Computed values

ordered Al0.875In0.125N (P3m1, #156)
functional: PBEsol
enthalpy of mixing ΔH_mix from the P63mc end members InN and AlN: 33.72 meV per atom